Computed values

We ran r2SCAN+rVV10 on rescaled PBEsol geometries on the step along [-12-10] on the (10-10) surface of Co in P63/mmc (unreconstructed, terrace ending in a close pair of planes, one layer high, from the vicinal (20-21) surface with terraces 7.9 Å wide, second lowest-energy edge termination in PBEsol, whose least coordinated atom is Co with 6 neighbours) (remark: this method missed its lab check) and found that its ledge formation energy per edge repeat unit is 631 meV and its step energy per unit length is 255.8 meV/Å.
When the close-packed B-type step (triangular microfacet) on the Ti-terminated (111) surface of cubic TiN (titanium nitride) in #225 (unreconstructed single-layer step, (221) vicinal, 8.6 Å terraces, lowest-energy PBEsol edge termination at midway chemical potentials, least-coordinated atom Ti with 3 neighbours, 0.67 excess N atoms per period relative to bulk and terraces) is calculated with DFT-PBEsol (remark: the same calculation in r2SCAN+rVV10 missed its lab check; the unreconstructed terrace may be unstable against steps), the step energy per repeat unit at the midpoint of the pure-element chemical potential limits is -529 meV, the E_step per unit length (μ midway between the pure-element limits) is -177.5 meV/Å, the E_step per period (Ti-rich, μ_Ti = μ of pure Ti) is 767 meV and the E_step per period (N-rich, μ_N = μ of pure N) is -1824 meV.
We ran LDA on rescaled PBEsol geometries on the [01-1] step (for a miscut toward (111)) on the (211) surface of cubic W in #229 (non-reconstructed (433) vicinal slab, 1 ML step height, 6.4 Å terrace width) (remark: the same calculation in r2SCAN+rVV10 missed its lab check; not converged with the slab's thickness or the k-mesh; depends on the convention for the terraces' area, here their perpendicular projection) and found that its ledge formation energy per edge repeat unit is 385 meV and its step energy per unit length is 86.7 meV/Å.